When CaCr2O7 in P21 is calculated with DFT-r2SCAN, the mean Bader basin volume V_Bader of Ca is 11.9 Å³, the mean Bader basin volume V_Bader of Cr is 7.4 Å³ and the mean Bader basin volume V_Bader of O is 18.4 Å³.
When C10H6Cl6N2Zn in P-4b2, #117 is calculated with r²SCAN+rVV10, the mean Bader basin volume V_Bader of Zn is 10.0 Å³, the mean Bader basin volume V_Bader of C is 9.4 Å³, the mean Bader basin volume V_Bader of N is 12.5 Å³, the mean Bader basin volume V_Bader of H is 5.3 Å³ and the mean Bader basin volume V_Bader of Cl is 28.9 Å³.
We ran DFT-r2SCAN on LiDyGe in P-62m, #189 and found that its mean Bader basin volume V_Bader of Li is 3.6 Å³, its mean Bader basin volume V_Bader of Dy is 19.1 Å³ and its mean Bader basin volume V_Bader of Ge is 38.0 Å³.
We ran DFT-r2SCAN on CuCoPdS4 in Imma, #74 and found that its mean Bader basin volume V_Bader of Cu is 13.8 Å³, its mean Bader basin volume V_Bader of Pd is 13.7 Å³, its mean Bader basin volume V_Bader of Co is 9.1 Å³ and its mean Bader basin volume V_Bader of S is 19.3 Å³.